Q: What does a mean-field microkinetic model on RPBE//rev-vdW-DF2 (worse than guessing on published processes) give for thermal ALD of Ru on Ru(10-11) from Ru(C2H5)Cp(CO)2, then N2H4 (doses: 10 Pa for 2 s then 100 Pa for 10 s, with 5 s purges) (remark: this model missed its lab check; the model has no sink for the precursor's carbon, so any that stays limits growth; self-limited growth)?
A: The net growth per cycle (GPC) of Ru at 400 °C is 0.19 atoms/nm².

Task: estimate the result of a mean-field microkinetic model on r2SCAN+rVV10//rev-vdW-DF2 (worse than guessing on published processes) for thermal ALD of RuAl on Al-terminated RuAl(100) from Ru(chd)(CO)3, then AlH(CH3)2 (doses: 10 Pa for 2 s then 100 Pa for 10 s, with 5 s purges, chd: 1,3-cyclohexadiene) (remark: this model missed its lab check; growth from the precursor alone may be false; the model has no sink for the precursor's carbon, so any that stays limits growth; some by-products' volatility is assumed; the cycles deposit an excess of the co-reactant's metal, with solid Al2O3 favoured; the co-reactant alone keeps depositing its own metal).
Answer: net growth per cycle (GPC) of Ru at 400 °C 0.0051 atoms/nm²